First-principles data

With DFT (r2SCAN), we obtain for the point defect Li_i in monoclinic HfO2 (P2_1/c, No. 14) (net spin moment: 0 μB for charge +1, 1 μB for charge 0) (remark: one charge is never the lowest (negative U)) a mass-weighted atomic displacement between the relaxed +1 and 0 charge states of 2.00 amu^½ Å and a largest atomic displacement between the +1 and 0 charge states of 0.17 Å.

With LAK on r2SCAN geometries, we obtain for an O atom (neighbours Ga at 1.86 Å (which has 3 O), Ga at 1.86 Å (5 O), Ga at 2.00 Å (6 O); 2.69 Å from the defect) at an O vacancy (charge +1; the missing O was bonded to 3 Ga; nearest metals Ga at 1.7 Å, Ga at 1.9 Å, Ga at 2.1 Å, Ga at 2.8 Å and Zn at 3.1 Å) in amorphous GaZnO_x (Ga/Zn = 5/1) (remark: a learned potential made the glass; this form is never the stable one in HSE06) an atomic s spin population ρs in the PAW sphere of 0.006 electrons and a p-projected spin density integrated over the atomic PAW sphere of 0.036 electrons.

Calculations on an O atom (bonded to 2 In and 2 Zn; 3.47 Å from the defect) at an O vacancy holding one H (charge -1; as H on metal; the missing O was bonded to 2 In, 1 Ga and 1 Zn; nearest metals Ga at 2.0 Å, In at 2.2 Å, In at 2.2 Å, Zn at 2.3 Å and In at 3.4 Å) in amorphous In-Ga-Zn-O (In:Ga:Zn = 5:1:3) with HSE06 on r2SCAN geometries (remark: such values missed their lab check; a learned potential made the glass; it may ionize in a larger cell; metals trap two of the electrons, and in HSE06 such forms are almost never as stable as charge +1) yield an oxygen-17 quadrupolar coupling C_Q of 2.62 MHz.

With scalar-relativistic MP2, we obtain for a two-atom system of uncharged Ca and Y in free space (lowest-lying state found, unrestricted orbitals) (remark: less sure, as one determinant describes the pair poorly; unlike r2SCAN's) a Nα − Nβ at R = 2.2 Å of 1 and a Nα − Nβ at R = 2.4 Å of 1.

With transition-state theory with Eckart tunneling on r2SCAN-D4//ωB97X-D3(BJ), we obtain for the gas-phase protolysis SiH2Cl2 + HCl → SiHCl3 + H2 (remark: the same calculation in ωB97M-V missed its lab check on rates) a base-10 logarithm of the limiting high-pressure rate constant k∞ in cm³ molecule⁻¹ s⁻¹ at 100 °C of -31.3, a base-10 logarithm of the limiting high-pressure rate constant k∞ in cm³ molecule⁻¹ s⁻¹ at 200 °C of -27.4, a base-10 logarithm of the limiting high-pressure rate constant k∞ in cm³ molecule⁻¹ s⁻¹ at 300 °C of -24.8 and a base-10 logarithm of the limiting high-pressure rate constant k∞ in cm³ molecule⁻¹ s⁻¹ at 400 °C of -22.9.

Calculations on the reaction Hf(N(CH3)2)2(NH3)* → Hf(N(CH3)2)(NH3)* + N(CH3)2* on Hf/N-terminated HfN(100) with optB88-vdW//rev-vdW-DF2 (remark: this method puts whole depositions too far uphill; the program warned about an electronic state) yield a reaction energy E_rxn, non-interacting separate adsorbates of 1.13 eV.

Calculations on the aqueous cleavage of the Si-C bond of Si(OH)3-CH2SiH3 (a cluster model of SiC or SiCO) by OH⁻ (1 further explicit water, etchant at 1 mol/L, associative path) with r2SCAN-D4/SMD//B3LYP-D4 (remark: this method missed its lab check; with so few waters the separated reactants lie too high, so the etchant seems too reactive) yield a Gibbs free energy of the reactant complex relative to the separated reactants at 25 °C of -29.0 kJ mol⁻¹, a Gibbs free energy difference ΔG at 25 °C of transition state 1 (Si-O formation accompanied by H transfer) with respect to the sum of the isolated reactants of 24.1 kJ mol⁻¹, a Gibbs free energy of the intermediate (adduct) relative to the separated reactants at 25 °C of 2.6 kJ mol⁻¹, a free energy of the second transition state (Si–C bond breaking and hydrogen transfer) relative to the isolated reactants at 25 °C of 61.4 kJ mol⁻¹ and a ΔGPC relative to isolated reactants (T = 25 °C) of -105.8 kJ mol⁻¹.

With PBEsol on HSE06 geometries, we obtain for the point defect Zn_Si in sinoite (Si2N2O) (charge 0, spin 1, about C1 symmetry, nucleus: Si with 1 O at 1.62 Å and 3 N at 1.71 to 1.74 Å, 1.74 Å from the atom with the most spin, mean of 2 alike) (remark: the isotropic part lacks core polarization) an isotropic ²⁹Si hyperfine parameter A_iso of 8.85 MHz and an anisotropic ²⁹Si hyperfine constant b (A∥ = a + 2b) of 0.19 MHz.

Calculations on a Hf atom (bonded to 4 Br, and to 2 N of the surface) of intact adsorbed HfBr4 on Si3N4 (amorphous, 4.3 NH2 + 4.3 NH per nm²) (adsorbate coverage of 0.86 per nm²) with r2SCAN ΔSCF on r2SCAN+rVV10 geometries (remark: not checked against measurements; one small patch, and a learned potential made the glass; the surface is metastable, as it has a lower form; at best metastable, as a reacted form is lower; less sure for a transition metal in a compound) yield an initial-state contribution to the hafnium 4f7/2 chemical shift from hafnium with 4 bonded bromine neighbours in HfBr4 vapour of -1.61 eV.

With r2SCAN+rVV10, we obtain for one H2 molecule in Al2O3 in the amorphous state (at the bottleneck of one simulation cell, within a ring of 5 Al and 5 O, centered 1.77 Å from the nearest atom of the unperturbed glass, shortest contact H···O 1.76 Å) (remark: not checked against measurements; a learned potential made the glass) an energy barrier for permeation from the gas phase to the highest saddle point on the most favourable path through the glass of 1.48 eV, an overall diffusion barrier along the optimal minimum-energy path (MEP) through the glass, referenced to the lowest-energy site of 1.53 eV and a ΔE_ZPE for the barrier to permeation of 0.23 eV.

With HSE06 on r2SCAN geometries, we obtain for an O atom (bonded to 1 In, 1 Ga and 1 Zn; 3.66 Å from the defect) at an O vacancy (charge 0; the missing O was bonded to 2 Ga and 2 Zn; nearest metals Ga at 1.4 Å, Zn at 1.6 Å, Zn at 2.3 Å, Ga at 2.4 Å and Zn at 3.5 Å) in amorphous InGaZnO4 (remark: such values missed their lab check; a learned potential made the glass) an oxygen-17 quadrupolar coupling C_Q of 5.16 MHz.

With DFT (r2SCAN), we obtain for interstitial Mo in amorphous Ru46W28N26 (initially placed in the largest voids and relaxed, averaged over sites) (remark: a learned potential made the glass) a net atomic charge of Mo at its resting site from Bader analysis of 1.24 e, a VB(Mo), relaxed site of 12.5 Å³, a m_Mo at the local minimum of 0.0 Bohr magnetons and a nearest-neighbour distance from Mo at its equilibrium position of 2.03 Å.

With B2GP-PLYP-D3(BJ)//ωB97X-D3(BJ), we obtain for dissociative electron capture by gaseous Mo(CO)5(OH2) to form the Mo(CO)4(OH2)⁻ anion and neutral CO (remark: not checked against measurements) a thermochemical threshold Eth(0 K) of 0.37 eV.

With HSE06 ΔSCF on r2SCAN+rVV10 geometries, we obtain for a C atom (in CH3S; bonded to 3 H and S) of reacted MeSH (split into CH3S (on Zr) and H (on O)) on hydroxylated monoclinic ZrO2 (-111) facet with 4.5 μ-OH groups per nm² (adsorbate coverage of 0.75 per nm²) (remark: not checked against measurements; other products may be lower) a core-level C 1s binding-energy shift (relative to C bonded to 3 H and S in gaseous MeSH) of -2.14 eV.

Calculations on the reaction HfCl2* + F* + HCl(g) → HfCl3* + HF(g) at a top Hf atom (originally bonded to already come out onto the surface, 6.3 Å from its site, and has 6 F) on fluorinated (-111) facet of m-HfO2 carrying 18.3 F per square nanometre (with surface reconstruction, 1.31 nm² surface cell) with HSE06-D3(BJ)//r2SCAN+rVV10 (remark: not checked against measurements; the surface has many rebuilt forms, and lower ones may exist; the surface is metastable, as it has a lower form) yield an energy change on ligand uptake of 0.14 eV.

With HSE06-D3(BJ)//r2SCAN+rVV10, we obtain for the reaction O-H* + MoCp2H2 → O-MoH(C5H5)2* + H2 (MoCp2H2 = bis(cyclopentadienyl)dihydridomolybdenum) on amorphous TiO2 with 4.1 OH per nm² (1.46 nm² cell) (remark: r2SCAN+rVV10 missed its lab check on barriers; its electronic state is in doubt; one patch of a glass that a learned potential made) an activation barrier from the adsorbed state of 1.50 eV and an apparent activation energy relative to the separated reactants of -0.09 eV.

With HSE06 on r2SCAN+rVV10 geometries, we obtain for Zr-doped wurtzite Al0.75Sc0.25N with Zr on 6.25% of cation sites and charge-compensating vacancies on 2.08% of cation sites ((0001) film, εxx = εyy = -2%, single SQS cell (Al32Sc12Zr3N48)) (remark: this method missed its lab check) a calculated band gap (counting any defect levels) of 3.53 eV.

Calculations on dissociative electron ionisation of an isolated InH2(OH) molecule into InH2⁺, neutral OH and 2 outgoing electrons with B2GP-PLYP-D3(BJ)//ωB97X-D3(BJ) (remark: not checked against measurements) yield a thermochemical threshold Eth(0 K) of 10.58 eV.

Calculations on the reaction Ga(CH3)2* → GaCH3* + CH3* (decomposition of an adsorbed fragment; the group's CH3 moves to a surface Ga atom that is two bonds from its site, and its Ga atom bonds to a surface As atom that is bonded to its site) at a threefold atom at the trench's edge and the dimer atom that it bears (Ga-CH3 and As-Ga(CH3)2) on otherwise clean GaAs(001) with the β2(2×4) reconstruction (A = 2.55 nm² per surface cell) with HSE06-D3(BJ)//r2SCAN+rVV10 (remark: not checked against measurements; the surface rearranged as it relaxed) yield a ΔrE of 0.36 eV and an E_rxn to the product, at the best site located of -0.26 eV.

With DFT (r2SCAN), we obtain for the point defect Y_Li in ferroelectric LiNbO3 (remark: this charge state isn't settled) a shortest Y–O bond length, q = +1 of 2.14 Å and an off-centre displacement of the Y atom at charge +1 of 0.26 Å.

With HSE06 ΔSCF on HSE06+D3(BJ) geometries, we obtain for an S atom (bonded to 3 Mo at 2.38 to 2.40 Å; 3.2 Å from the defect's centre; 1.5 Å into the monolayer MoS2 from the interface) at an O dangling bond (backed by one Al) (charge -1; 1.3 Å into the amorphous Al2O3 from the interface) in a stack of 1L MoS2 covered by amorphous Al2O3 (remark: atoms' shifts narrowly missed their lab check; one small model of the interface) a ΔBE (S 2p, same atom, with defect minus without) of -0.26 eV.

With PBE0-D3(BJ)/SMD//B3LYP-D4 with no outer waters, we obtain for the aqueous equilibrium [WO4]²⁻ + H3PO4 + H2O ⇌ [WO2(HPO4)(OH)2(H2O)]²⁻ (ligand, in any protonation state: phosphate) (remark: not checked against measurements, and ωB97M-V/SMD's mean absolute error on binding constants is 8.1 log units) a log Keq at 25 °C of 8.1.

With ωB97M-V//r2SCAN+rVV10, we obtain for GaMe3 adsorbed on hydroxylated wurtzite ZnO(0001), with 5.6 bridging OH per nm² (coverage 0.92 per nm², reacted: split into GaC2H6 (on O) and CH3 (on Zn), 1 Ga-C bond opened) (remark: not checked against measurements; the slab has an unscreened polarization field; other products may be lower) a reactive chemisorption energy, gas-phase reference (negative = exothermic) of -2.13 eV.

With DFT (PBEsol), we obtain for perovskite-structured BaTiO3 ((111)-oriented film under -2% biaxial strain, space group R3m, pseudocubic setting with a ≤ b ≤ c) (remark: the same calculation in r2SCAN+rVV10 missed its lab check; the cell is polar, so this may be a frozen ferroelectric's response; r2SCAN+rVV10 missed a lab check of how strain shifts anatase's soft mode) an a-axis soft-mode frequency of 178 cm⁻¹, an ω_soft (E ∥ b) of 178 cm⁻¹, an ω_soft (E ∥ c) of 178 cm⁻¹, a soft-mode fraction of the ionic dielectric constant along a of 0.16, a Δε_soft/ε_ion along b of 0.16 and a Δε_soft/ε_ion along c of 0.65.

Calculations on the reaction C4H10N* → C4H9N + H* at a full inhibitor layer of butylamine (bound by BuNH2 → C4H10N* + ½ H2; 6.1 per nm²) on clean W(110) surface (A = 1.48 nm² per cell) with RPBE//r2SCAN+rVV10 (remark: r2SCAN+rVV10 missed its lab check on layers' densities and losses) yield an activation barrier of 1.28 eV, an energy change of reaction, with the products still adsorbed of 0.83 eV, a ΔE_rxn to the separated products of -0.63 eV and an energy cost of desorbing the volatile by-product of -1.46 eV.

With r2SCAN ΔSCF on r2SCAN+rVV10 geometries, we obtain for a Cl atom (bonded to Si and Co of the surface) of reacted SiMe2Cl2 (split into C2H6ClSi (on Co) and Cl (on Co and Si)) on bare CoSi2(111), ending in a Si-Co-Si trilayer (coverage 0.91 per nm²) (remark: not checked against measurements; other products may be lower) a core-level Cl 2p3/2 binding-energy shift (relative to Cl bonded to Si in gaseous SiMe2Cl2, after adding the adsorbate-free surface's work function) of -1.72 eV, an initial-state part of the Cl 2p3/2 shift (relative to Cl bonded to Si in gaseous SiMe2Cl2, after adding the adsorbate-free surface's work function) of 1.44 eV and a final-state (screening) part of the Cl 2p3/2 shift (relative to Cl bonded to Si in gaseous SiMe2Cl2, after adding the adsorbate-free surface's work function) of -3.16 eV.

With ωB97X-D3(BJ), we obtain for gaseous CoI3⁺ (quartet, rearranged, cation of: cobalt triiodide) a stockholder (Hirshfeld) charge on Co of 0.28 e, an algebraically smallest Hirshfeld charge of an individual iodine atom of 0.05 e, a maximum Hirshfeld partial charge among the I atoms of 0.34 e, an unpaired spin population on cobalt from Hirshfeld analysis of 2.52, a lowest Hirshfeld spin population (Nα − Nβ) on one I atom of 0.07 and a maximum Hirshfeld net spin (α − β) at any one iodine centre of 0.34.

With r2SCAN+rVV10, we obtain for Al-substituted Pbca Hf0.5Zr0.5O2 (antipolar orthorhombic), Al/(all cations) = 6.25%, compensating O vacancy site fraction = 1.56% (stress-free, Hf15Zr15Al2O63 SQS supercell, one configuration) (remark: not checked against measurements) a min(apc, bpc, cpc) of 4.998 Å, an intermediate edge length of the pseudocubic cell of 5.059 Å and a longest edge of the pseudocubic cell of 5.210 Å.

Calculations on isopropoxodimethylaluminium adsorbed on a full inhibitor layer of acetic acid (bound by AcOH → C2H3O2* + ½ H2; 6.7 per nm²) on clean Cu(111) surface (surface cell area 1.48 nm², p = 10 Pa) with transition-state theory on r2SCAN+rVV10 (remark: not checked against measurements; the inhibitors move aside, over an unknown barrier; with estimated vibrations) yield a log10 of the equilibrium fractional coverage by the intact molecule at 250 °C, ignoring reactions of -7.0.

Calculations on V_O near the a-Al2O3/a-InGaZnO4 interface (a-InGaZnO4 side, 2.5 Å from interface 2, local coordination 1 Ga + 2 In + 1 Zn) with HISS (remark: one site in one model; a metastable level in HSE06; a nearby site is lower; a lower state of another sort isn't counted; not converged with the cell's size; the same calculation in HSE06 missed its lab check) yield a (+1/0) charge transition level above the a-InGaZnO4 VBM of 1.56 eV.

Calculations on wurtzite Al0.67Sc0.33N with Hf on 4.17% of the cation sites and C on 4.17% of the anion sites (fully relaxed, single Al30Sc16Hf2C2N46 SQS, single domain) with DFT (PBEsol) (remark: the same calculation in r2SCAN+rVV10 missed its lab check) yield a piezoelectric coefficient d33 of 40.0 pm/V, a piezoelectric coefficient d31 of -13.7 pm/V, a piezoelectric coefficient d15 of -1.9 pm/V and a d33,f with in-plane substrate clamping, along c of 18.48 pm/V.

With RPBE, we obtain for a cluster of 3 Ti atoms on the bare TaC(100) surface (best structure from the search, no reaction with the substrate) (remark: the same calculation in r2SCAN+rVV10 missed its lab check) an energy gain per atom on clustering of isolated adatoms (positive if clustering is favourable) of 0.63 eV, a detachment energy of one atom to an isolated adatom of 0.89 eV, a formation energy per atom relative to the bulk metal of 0.83 eV and a per-atom atomization energy of the supported cluster, to free atoms and the bare surface of 3.98 eV.